{"formula": "the Al vacancy on Al-terminated D023 Al3Zr(112)", "case": "ideal cut, lowest-energy termination", "xc": "r²SCAN", "remark": "not checked against measurements; a lower path may exist; may include the magnetism of the slab's underside", "effective attempt frequency ν* (Vineyard) for migration across [-110] [THz]": 6.0, "imaginary frequency of the transition state across [-110] (absolute value) [THz]": 2.0}
{"formula": "Si adatom on the Rh/Si-terminated (101) surface of MnP-type RhSi", "case": "top atoms shifted to the lowest form found in the cut's own cell", "xc": "r²SCAN", "remark": "not checked against measurements; a lower path may exist", "effective attempt frequency ν* (Vineyard) for migration across [010] [THz]": 3.7, "imaginary frequency of the transition state across [010] (absolute value) [THz]": 3.0}
{"formula": "Si vacancy on Pt-terminated I4/mmm Pt2Si(101)", "case": "ideal cut, lowest-energy termination", "xc": "r²SCAN", "remark": "not checked against measurements; a lower path may exist; this ideal face wouldn't be stable in equilibrium", "Vineyard hopping prefactor ν, [010] direction [THz]": 55, "modulus of the imaginary normal-mode frequency at the saddle-point configuration, jump along [010] [THz]": 3.5}
{"formula": "the Cu vacancy on Al-terminated D513 Cu2Al3(0001)", "case": "top atoms shifted to the lowest form found in the cut's own cell", "xc": "r²SCAN", "remark": "not checked against measurements; its lowest form is Al vacancy plus Al on Cu's site; a lower path may exist; this form of the face wouldn't be stable in equilibrium; an unusually large prefactor, for which the harmonic approximation is untested", "Vineyard pre-exponential factor [THz]": 3600}